amorphous SiO2 with 4.1 OH per nm², bis(ethylcyclopentadienyl)ruthenium adsorbed on a full inhibitor layer of (tert-butyl)(dimethylamino)dimethylsilane (bound by SiMe2(tBu)(NMe2) + H* → SiC6H15* + C2H7N; 2.1 per nm²), less one molecule per cell,, 1.45 nm² cell
functional: transition-state theory on HSE06-D3(BJ)//r2SCAN+rVV10
remark: not checked against measurements; one patch of a glass that a learned potential made; the slab has a lower form; with estimated vibrations
Arrhenius activation energy of molecular desorption at 250 °C: 0.87 eV
lg(k$_{des}$/s⁻¹), molecular desorption, T = 150 °C: 7.8
lg(k$_{des}$/s⁻¹), molecular desorption, T = 250 °C: 9.9
lg(k$_{des}$/s⁻¹), molecular desorption, T = 350 °C: 11.2

amorphous HfO2 with 6.7 OH per nm², reaction [C6H6O3P]* + HfCl4 → Cl* + [C6H6O3P]HfCl3* at a full inhibitor layer of phenylphosphonic acid (bound by PhPO3H2 + OH* → PC6H5O3* + H* + H2O; 3.3 per nm²), 1.19 nm² cell, gas at 10 Pa
functional: transition-state theory on rev-vdW-DF2//r2SCAN+rVV10
remark: not checked against measurements; from a constrained structure, not a true saddle; in the adsorbed product the ligand only bridges to the surface; one patch of a glass that a learned potential made; the product can fall back, so it assumes a further step that takes 1 s; the top may be a constrained point on the way into the layer; the top of the way in, as none of the reaction's own was located; with estimated vibrations
log10 of the net rate per site in s⁻¹ at 150 °C, for this reaction in the absence of competing ones: -1.5
log10 of the net rate per site in s⁻¹ at 250 °C, for this reaction in the absence of competing ones: -4.1
log10 of the net rate per site in s⁻¹ at 350 °C, for this reaction in the absence of competing ones: -5.8

Mo(110) (clean surface), (tert-butylimido)tris(dimethylamido)tantalum adsorbed on a full inhibitor layer of (dimethylamino)trimethylsilane (bound by SiMe3(NMe2) → SiC5H14N* + ½ H2; 2.0 per nm²), 1.54 nm² slab cell, gas phase at 10 Pa
functional: transition-state theory on r2SCAN+rVV10
remark: not checked against measurements; with estimated vibrations
log10(equilibrium coverage) of the molecularly adsorbed species at 250 °C, as a fraction of sites and with reactions neglected: -10.4

Si$_{0.5}$Ge$_{0.5}$(100) terminated with OH on the Si atom and H on the Ge atom of every dimer, on alternate sides of the row, reaction O-[C3H9Si]* + MoCl5 → O-MoCl4* + [C3H9Si]Cl at a full inhibitor layer of (dimethylamino)trimethylsilane (bound by SiMe3(NMe2) + H* → SiC3H9* + C2H7N; 3.3 per nm²), 1.22 nm² slab cell, gas phase at 10 Pa
functional: transition-state theory on optB88-vdW//r2SCAN+rVV10
remark: not checked against measurements; a higher saddle may lie on the way; an electron may have moved between the precursor and the surface; from a constrained structure, not a true saddle; one random arrangement of the alloy; with estimated vibrations
Arrhenius activation energy E$_{a}$ with the adsorbed state as initial state, T = 400 °C: 3.88 eV
log10 of the rate constant from the adsorbed state in s⁻¹ at 400 °C: -16.2
log10 of the reactive sticking probability at 400 °C: -27.1

Ru(0001)-(2×2)-O (0.25 ML, hcp sites), reaction Ru(tmm)(CO)3 → Ru(tmm)(CO)2* + CO* (Ru(tmm)(CO)3 = tricarbonyl(trimethylenemethane)ruthenium) at a full inhibitor layer of (dimethylamino)trimethylsilane (bound by SiMe3(NMe2) → SiC3H9* + C2H6N*; 1.1 per nm²), lateral cell area: 1.76 nm²
functional: rev-vdW-DF2//r2SCAN+rVV10
remark: not checked against measurements; a higher saddle may lie on the way; from a constrained structure, not a true saddle; the inhibitors move aside, over an unknown barrier
TS energy relative to separated reactants: -1.07 eV
activation barrier from the adsorbed state: 0.46 eV
ΔE‡ shift of the TS level by the inhibitor (inhibited − uninhibited, best site on each): 1.30 eV

bare W(110), reaction MoO2Cl2 → MoO2Cl2* (between the inhibitors) at a full inhibitor layer of butanethiol (bound by BuSH → C4H9S* + ½ H2; 6.1 per nm²), less one molecule per cell,, 1.48 nm² cell, gas at 10 Pa
functional: transition-state theory on rev-vdW-DF2//r2SCAN+rVV10
remark: not checked against measurements; from a constrained structure, not a true saddle; its electronic state is in doubt; the adsorbed precursor is ionized, so this holds only at about one per cell; the inhibitors move aside, over an unknown barrier; the reference layer relaxed to a lower form; the top may be a constrained point on the way into the layer; with estimated vibrations
log10 of the net rate per site in s⁻¹ at 250 °C, for this reaction in the absence of competing ones: 3.1
log10 of the net rate per site in s⁻¹ at 400 °C, for this reaction in the absence of competing ones: 2.3
log10 of the net rate per site in s⁻¹ at 550 °C, for this reaction in the absence of competing ones: 1.8

pristine TiN(100), H2 adsorbed on a full inhibitor layer of CF3COOH (bound by CF3COOH → C2O2F3* + ½ H2; 5.6 per nm²), 1.78 nm² slab cell, gas phase at 10 Pa
functional: transition-state theory on optB88-vdW//r2SCAN+rVV10
remark: r2SCAN+rVV10 missed its lab check on layers' densities and losses
log10(equilibrium coverage) of the molecularly adsorbed species at 250 °C, as a fraction of sites and with reactions neglected: -6.2

amorphous MoO$_{3}$ with 4.1 × 10¹⁴ OH/cm² (model of Mo native oxide), reaction O-H* + Ru(tmm)(CO)3 → O-Ru(CO)3(tmm·H)* (Ru(tmm)(CO)3 = tricarbonyl(trimethylenemethane)ruthenium) at a full inhibitor layer of ethanol (bound by EtOH + OH* → C2H5O* + H2O; 3.4 per nm²), 1.46 nm² slab cell, gas phase at 10 Pa
functional: transition-state theory on HSE06-D3(BJ)//r2SCAN+rVV10
remark: not checked against measurements; from a constrained structure, not a true saddle; one patch of a glass that a learned potential made; the product can fall back, so it assumes a further step that takes 1 s; with estimated vibrations
log10 of the net rate per site in s⁻¹ at 150 °C, for this reaction in the absence of competing ones: -2.7
log10 of the net rate per site in s⁻¹ at 250 °C, for this reaction in the absence of competing ones: -4.5
log10 of the net rate per site in s⁻¹ at 350 °C, for this reaction in the absence of competing ones: -5.9

bare Cu(111), reaction Ru(tmm)(CO)3 → Ru(tmm)(CO)2* + CO* (Ru(tmm)(CO)3 = tricarbonyl(trimethylenemethane)ruthenium) at a full inhibitor layer of (dimethylamino)dimethyl(octyl)silane (bound by SiMe2(nOct)(NMe2) → SiC12H28N* + ½ H2; 1.3 per nm²), 1.48 nm² cell, gas at 10 Pa
functional: transition-state theory on optB88-vdW//r2SCAN+rVV10
remark: not checked against measurements; from a constrained structure, not a true saddle; the inhibitors move aside, over an unknown barrier; the top may be a constrained point on the way into the layer; with estimated vibrations
Arrhenius activation energy E$_{a}$ with the adsorbed state as initial state, T = 250 °C: 1.13 eV
log10 of the rate constant from the adsorbed state in s⁻¹ at 250 °C: 1.2
log10 of the back-reaction rate constant in s⁻¹ at 250 °C: 1.4
log10 of the forward rate per site in s⁻¹ at 250 °C, ignoring the reverse reaction: -6.1

pristine W-terminated WC(0001) surface, reaction Hf(NMe2)4 → C8H23HfN4* + H* (by C-H scission; Hf(NMe2)4 = tetrakis(dimethylamido)hafnium) at a full inhibitor layer of aniline (bound by aniline → C6H6N* + ½ H2; 3.4 per nm²), less one molecule per cell,, 0.88 nm² slab cell, gas phase at 10 Pa
functional: transition-state theory on r2SCAN+rVV10
remark: not checked against measurements; crowded by its periodic images; the layer has a lower form; with estimated vibrations
Arrhenius activation energy E$_{a}$ with the adsorbed state as initial state, T = 250 °C: 0.25 eV
log10(A / s⁻¹) for the reaction from the adsorbed state at 250 °C: 8.3
log10 of the rate constant from the adsorbed state in s⁻¹ at 250 °C: 5.9